DFT results

InGa3S4 [P3m1]
functional: SCAN
calculated E_g (direct): 1.702 eV

RbAu3PI [P3m1]
functional: PBEsol
lattice constant a: 5.872 Å
c lattice constant: 6.239 Å
density: 7.436 g/cm^3
⟨d_NN⟩: 2.591 Å